rev-vdW-DF2 predicts that GaMe3 adsorbed on bare C54-TiSi2(001) (coverage 0.64 per nm², intact) (remark: the thin slab distorts; the surface is metastable, as it has a lower form; at best metastable, as a reacted form is lower in r2SCAN+rVV10) has a shortest bond from adsorbate Ga to surface Si of 2.48 Å.